Simulation summary

DFT-r2SCAN gives the (10-10) surface of Nb2PtAl3 (space group P63/mmc) (9.0 Å film) a computed energy gap of 0.00 eV.
DFT-r2SCAN gives Ru incorporated on the Ti sublattice (RuTi) in L12 TiPt<sub>3</sub> (space group Pm-3m, #221) (1/8 substitution) (remark: doubtful) a ΔE<sub>sub</sub> of 3.76 eV.
DFT-HSE06 predicts that the inverse Heusler Mn<sub>2</sub>CoSb (110) surface (slab thickness = 4.2 Å) has a computed energy gap of 0.00 eV.
r²SCAN+rVV10 predicts that Ni<sub>5</sub>GeS<sub>2</sub> (space group I4/mmm, #139) has an E<sub>f</sub> of -0.41 eV atom⁻¹.
DFT-r2SCAN predicts that the (10-10) surface of Y3RuGa3Ge2 (space group P-62m) (17.9 Å film) has a ⟨d<sub>NN</sub>⟩ of 2.721 Å, a slab thickness between the outermost nuclei of 16.70 Å and a smallest interatomic separation of 2.601 Å.
DFT-PBEsol gives vanadium incorporated on the Nb sublattice in Nb<sub>3</sub>Au (space group Pm-3n, #223) (1/24 substitution) a D(E) averaged from about 0.4 eV below to about 0.4 eV above E<sub>F</sub> of 1.165 states/eV per atom, a near-E<sub>F</sub> spin polarization of 0.78 %, a cell spin magnetic moment of 1.117 μB and a maximum local spin moment of 0.524 μB.
PET-OMat-S (machine-learned potential) predicts that neutral C on the B site (CB) in RbBC<sub>4</sub>N<sub>4</sub> (rubidium tetracyanoborate) (space group I4<sub>1</sub>/a, #88) (pure-element reservoirs, 40-atom supercell) has an E<sub>form</sub> of 3.19 eV.
DFT-r2SCAN predicts that the (010) surface of HgZnSe2 (space group Cm) (4.1 Å film) has an ionization potential of 5.77 eV.
HSEsol predicts that a neutral Ta-on-Ge antisite (next to 1 Ge, 3 Hf and 5 Ta) in Hf2Ta3Ge4 (space group P21/c) (36-atom cell) has a D(E) averaged from about 0.4 eV below to about 0.4 eV above E<sub>F</sub> of 0.288 states/eV per atom.
optB86b-vdW gives the ZrInSeS (11-20) surface (space group R3m, #160) (slab thickness = 5.4 Å) an electron work function of 4.26 eV.
HISS gives the RuNi (11-20) surface (space group P3m1, #156) (slab thickness = 5.3 Å) a computed energy gap of 0.00 eV.
DFT-r2SCAN gives Pt incorporated on the Rh sublattice (PtRh) in Zr<sub>6</sub>RhSn (space group Pm-3, #200) (1/4 substitution) a ΔE<sub>sub</sub> of -1.17 eV.
MS-PBEl gives BaSrZn<sub>4</sub>AlSn<sub>3</sub> (space group I2<sub>1</sub>2<sub>1</sub>2<sub>1</sub>, #24) (remark: doubtful: it includes the strain energy of another functional's geometry) an E<sub>f</sub> of -0.38 eV atom⁻¹.
r²SCAN+SOC predicts that Pd substituting for Au in Au2Cu13 (space group P-1) (1 in 4) has a D(E) averaged from about 0.4 eV below to about 0.4 eV above E<sub>F</sub> of 0.290 states/eV per atom.
DFT-PBEsol predicts that CaCu<sub>2</sub>Al<sub>3</sub> (space group P6/mmm, #191) (remark: doubtful) has a D(E) averaged from about 0.4 eV below to about 0.4 eV above E<sub>F</sub> of 0.308 states/eV per atom.
DFT-r2SCAN predicts that the TaAuAg (110) surface (space group P4/nmm, #129) (slab thickness = 4.0 Å) has a ⟨d<sub>NN</sub>⟩ of 2.802 Å, a slab thickness between the outermost nuclei of 2.105 Å and a smallest interatomic separation of 2.725 Å.
DFT-r2SCAN predicts that the NaH<sub>3</sub>ZnO<sub>3</sub> (110) surface (space group P4<sub>2</sub>bc, #106) (slab thickness = 7.6 Å) has a computed minimum direct band gap of 3.787 eV.
DFT-r2SCAN predicts that neutral Y on the Sc site (YSc) in Y<sub>5</sub>Sc<sub>3</sub>As<sub>8</sub> (space group R-3m, #166) (simulation box of 32 atoms) has a computed HOMO-LUMO gap of 0.000 eV.
optB88-vdW gives Mn substituting for Al (site 4 of 4) in kyanite (Al2SiO5) (space group P-1) (1 in 8) a computed HOMO-LUMO gap of 0.649 eV.
r²SCAN+SOC predicts that the Ta<sub>3</sub>MoGa<sub>2</sub>C<sub>2</sub> (11-20) surface (space group P3m1, #156) (slab thickness = 7.7 Å) has a D(E) averaged from about 0.2 eV below to about 0.2 eV above E<sub>F</sub> of 0.561 states/eV per atom.
WC gives the (001) surface of K4InBr5 (space group I4/m) (13.1 Å film) an E<sub>vac</sub> − E<sub>CBM</sub> of 1.55 eV.
MACE-MPA-0 (machine-learned potential) predicts that Sc5SiSeS4 (space group C2/m) has a B<sub>0</sub> of 69 GPa.
DFT-PBEsol gives S substituting for O in Cu3BiO4 (space group Pm-3n) (1 in 16) a D(E) averaged from about 0.4 eV below to about 0.4 eV above E<sub>F</sub> of 0.408 states/eV per atom.
DFT-r2SCAN predicts that P incorporated on the N sublattice (PN) in Ta<sub>5</sub>MoN<sub>6</sub> (space group P-6, #174) (with 5.56% phosphorus) has a D(E) averaged from about 0.4 eV below to about 0.4 eV above E<sub>F</sub> of 0.291 states/eV per atom.
DFT-HSE06 gives the ScV<sub>2</sub> (110) surface (space group I4/mmm, #139) (slab thickness = 4.5 Å) a D(E) averaged from about 0.2 eV below to about 0.2 eV above E<sub>F</sub> of 1.162 states/eV per atom.
DFT-r2SCAN predicts that the InGaAsSb (010) surface (space group Cm, #8) (slab thickness = 8.6 Å) has an E<sub>vac</sub> − E<sub>CBM</sub> of 3.83 eV.
MACE-MPA-0 (machine-learned potential) gives the (001) surface of Au3Ag2Zn2 (space group C2/m) (6.3 Å film) a surface energy of 0.89 J/m^2.
DFT-HSE06 predicts that the (101) surface of Ca4ZrPd5 (space group P4/mmm) (10.1 Å film) has a D(E) averaged from about 0.2 eV below to about 0.2 eV above E<sub>F</sub> of 0.489 states/eV per atom.
DFT-PBEsol predicts that the GaAl<sub>4</sub>N<sub>2</sub>P<sub>3</sub> (100) surface (space group I-4m2, #119) (slab thickness = 5.4 Å) has an electron work function of 4.75 eV.
DFT-HSE06 predicts that the (010) surface of IrNi5 (space group Cm) (3.8 Å film) has a total magnetic moment per atom of 1.04 Bohr magnetons per atom.
SOGGA predicts that the ordered ZnSe<sub>0.5</sub>Te<sub>0.5</sub> (110) surface (space group I-42d, #122) (slab thickness = 10.4 Å) has a computed energy gap of 1.63 eV. Measurements on bulk ZnSe0.5Te0.5 (alloy, F-43m) find a band gap of 2.3 eV.
DFT-r2SCAN gives Cd incorporated on the Mo sublattice (CdMo) in Chevrel-phase Mo<sub>3</sub>Se<sub>4</sub> (1/12 substitution) a ΔE<sub>sub</sub> of 1.73 eV.